orthorhombic VTiO<sub>4</sub> (Pmn2<sub>1</sub>, No. 31) was studied in r²SCAN+U and HSE06, where its highest polar longitudinal frequency equals 935 cm-1. Ti2Pt2GaSb (I-42d) was studied in HSE06 + SOC, where its undoped carriers of each sign (900 K) equals 1.5e+17 per cm³. melilite-type dicalcium magnesium disilicate was studied in DFT (r2SCAN) (remark: has imaginary modes), where its most imaginary phonon frequency equals -26 cm-1, its highest phonon frequency equals 1095 cm-1 and its highest longitudinal phonon frequency at gamma equals 1095 cm-1. antiperovskite Nd3InN (Pm-3m) was studied in DFT (r2SCAN), where its highest mode slope equals 8.3 cm-1/GPa, its highest mode Gruneisen parameter equals 1.87, its least Gruneisen parameter of modes from 50 cm-1 equals 0.3 and its bulk modulus equals 81 GPa. Within HSE06 + SOC, electrons in BaC2 (C2/c) is found to have a highest power factor over relaxation time (300 K) of 3.9 ×10¹⁰ W/(m K² s), a highest power factor over relaxation time (600 K) of 11 ×10¹⁰ W/(m K² s) and a highest power factor over relaxation time (900 K) of 22 ×10¹⁰ W/(m K² s). orthorhombic SnAg<sub>2</sub>TeS<sub>2</sub> (Cmc2<sub>1</sub>, No. 36) was studied in r²SCAN+rVV10, where its energy above hull equals 79 meV/atom, its cohesive energy equals 3.30 eV/atom, its density equals 5.45 g/cm³ and its formation energy with spin-orbit coupling equals -0.218 eV/atom. Within DFT (r2SCAN), ErCoC2 (Amm2) is found to have a plasma energy of 2.3 eV, a root mean square Fermi speed of 0.25 ×10⁶ m/s, a coupling weighted logarithmic mean phonon energy of 33 meV, a coupling weighted root mean square phonon energy of 47 meV, a lambda times mean square phonon energy of 620 meV² and a phonon energy below which half of lambda lies of 33 meV. Within DFT (r2SCAN), LuMoO4Cl (P-1) (at 600 K) is found to have a frequency below which heat is carried in 100 nm grains (50%) of 52 cm-1 and a frequency below which heat is carried in 100 nm grains (90%) of 327 cm-1. Within DFT (r2SCAN), orthorhombic GaMg<sub>2</sub>SbN<sub>4</sub> (Pmn2<sub>1</sub>, No. 31) is found to have a calculated band gap of 1.86 eV. Within r²SCAN + SOC, holes in the valence band of orthorhombic BiSbTe (Pnma, No. 62) (remark: The undoped crystal's own electrons and holes change the coefficient by 10 μV/K or more up to 10²⁰ per cm³ at 300 K, up to 10²⁰ at 600 K and up to 10²¹ at 900 K, and the second set's often at heavier doping and lower temperature too. Those values, of which some even have their sign reversed, hang on the overlap, and on giving electrons and holes the same relaxation time. r2SCAN can close a real gap. HSE06 gives these bands no gap) is found to have a highest power factor over relaxation time (300 K) of 5.0 ×10¹⁰ W/(m K² s), a highest power factor over relaxation time (600 K) of 8.1 ×10¹⁰ W/(m K² s) and a highest power factor over relaxation time (900 K) of 13 ×10¹⁰ W/(m K² s). Within DFT (r2SCAN), hexagonal InLuO<sub>3</sub> (P6<sub>3</sub>cm, No. 185) is found to have an electron Frohlich coupling of 1.45, an electron polaron binding of 93 meV, an electron polaron mass of 0.46 m_e, a hole Frohlich coupling of 4.67, a hole polaron binding of 314 meV and a mean longitudinal polar phonon of 63 meV. orthorhombic AgNa<sub>2</sub>As (Cmcm, No. 63) was studied in DFT (r2SCAN), where its mean on site force constant (Na) equals 28 N/m, its mean on site force constant (Ag) equals 89 N/m and its mean on site force constant (As) equals 93 N/m. Within hybrid DFT (HSE06), Lu2WO6 (P212121) is found to have an electronic permittivity of 4.16, a refractive index of 2.04, a birefringence of 0.029, a reflectance below the gap of 0.117 and an electronic polarisability of 13.7 Å³ per formula unit. Within DFT (r2SCAN), tetragonal Ni<sub>2</sub>MgLa<sub>2</sub> (P4/mbm, No. 127) is found to have a phonon energy below which half of the resistivity at 77 K lies of 9.1 meV. Within r²SCAN+rVV10 and HSE06, monoclinic C<sub>12</sub>H<sub>6</sub>MnN<sub>2</sub>O<sub>4</sub> (C2/c, No. 15) is found to have a static dielectric constant of 3.8. Holes in the valence band of orthorhombic ordered CdTe<sub>0.75</sub>Se<sub>0.25</sub> (Pmm2, No. 25) was studied in r²SCAN + SOC (remark: The undoped crystal's own electrons and holes change the coefficient by 10 μV/K or more up to 10¹⁸ per cm³ at 900 K, and the second set's often at heavier doping and lower temperature too. Those values hang on the gap, and on giving electrons and holes the same relaxation time. r2SCAN usually makes a gap too narrow. HSE06 gives these bands a gap of 1.16 eV), where its Seebeck coefficient at 600 K (doping 1e+18 per cm³) equals 567 μV/K, its Seebeck coefficient at 600 K (doping 1e+19 per cm³) equals 372 μV/K, its Seebeck coefficient at 600 K (doping 1e+20 per cm³) equals 193 μV/K and its Seebeck coefficient at 600 K (doping 1e+21 per cm³) equals 59 μV/K.